{"compound": "perovskite (BaTiO3)_8 containing 4 Ba-site Nd and 4 Ti-site Al", "system": "a single unstressed quasi-random cell", "method": "r2SCAN+rVV10", "remark": "not checked against measurements", "E_form from 0.5 perovskite-type BaTiO3 and 0.5 perovskite-type NdAlO3 [meV per formula unit]": 257.5}
{"compound": "an extra Ag atom in amorphous Ta2N", "system": "relaxed from the largest voids, mean over sites", "method": "PBEsol on r2SCAN geometries", "remark": "the same calculation in r2SCAN missed its lab check; a learned potential made the glass; other atoms move most in some hops; an estimate, as the glass settled further at some sites; single hops understate the barrier to diffusion", "insertion energy at the transition state of the easiest hop, with respect to bulk Ag [eV]": 3.28}
{"compound": "surface reaction CH3CH2OH(ads) + F(ads) → CH3CH2O(ads) + HF(ads) on Rh(111) bearing 9.9 preadsorbed F per nm²", "system": "slab cell with a surface area of 1.01 nm²", "method": "r2SCAN+rVV10//rev-vdW-DF2", "remark": "the same calculation in rev-vdW-DF2 missed its lab check on clean surfaces' barriers; the slab's lower magnetic state isn't used", "energy barrier measured from the isolated adsorbed reactants [eV]": 0.77}
{"compound": "initially bare α-Al2O3(1-102), after replacing 1.6 O per nm² by S", "system": "reaction O(surface) + 1/2 S2(g) → S(surface) + 1/2 O2(g), 1.22 nm² cell", "method": "rev-vdW-DF2//r2SCAN+rVV10", "remark": "not checked against measurements", "mean differential reaction energy over the range from zero to this coverage [eV]": 2.28}
{"compound": "interstitial Cl in amorphous In-Ga oxide (In:Ga = 1:2)", "system": "charge -1, as a chloride ion, with Cl bonded to Ga at 2.18 Å", "method": "DFT-r2SCAN", "remark": "a learned potential made the glass", "harmonic wavenumber of the highest localised defect vibration (host immobilised) [1/cm]": 348, "net atomic charge of that Cl from Bader analysis [e]": -0.64}
{"compound": "amorphous In-Ga oxide (In:Ga = 3:1)", "system": "In atom (bonded to 5 O; to 6 O without the defect; 2.63 Å from the defect) at an O vacancy (charge +2; the missing O was bonded to 3 In; nearest metals In at 2.4 Å, In at 2.6 Å, In at 2.8 Å, In at 2.8 Å and Ga at 2.9 Å)", "method": "DFT-r2SCAN", "remark": "not checked against measurements; a learned potential made the glass; without the cell's charged background, about 0.2 eV higher per unit of positive charge; with the core hole its sign may differ", "In 1s binding energy shift in the initial-state approximation, relative to the In mean in the pristine film [eV]": 0.49, "initial-state In 1s core-level shift (CLS) from the same atom's binding energy in the pristine structure [eV]": 0.32}
{"compound": "amorphous Ga-Zn oxide (Ga:Zn = 1:5)", "system": "Zn atom (bonded to 4 O at 1.94 to 2.15 Å), defect-free, quenched sample 3", "method": "HSE06 on r2SCAN geometries", "remark": "such values missed their lab check; a learned potential made the glass", "C_Q(⁶⁷Zn) [MHz]": 17.5}
{"compound": "the reaction Rh(CH2CHCH2)(CO)2* → Rh(CH2CHCH)(CO)2* + H* on Si-terminated MnP-type RhSi(011) (axes b < a < c) precovered with 12.6 Si per nm²", "system": "1.58 nm² cell", "method": "harmonic transition-state theory on optB88-vdW//rev-vdW-DF2", "remark": "the same calculation in rev-vdW-DF2 missed its lab check on clean surfaces' barriers; an adsorbed state may be short-lived; the surface itself rearranges; the search may have missed a lower arrangement of the layer; may be too fast, as any rise to the separated fragments isn't counted", "log10(k_1/s⁻¹), forward step, T = 200 °C": 1.6, "log10(k_1/s⁻¹), forward step, T = 300 °C": 3.6, "log10(k_1/s⁻¹), forward step, T = 400 °C": 5.0}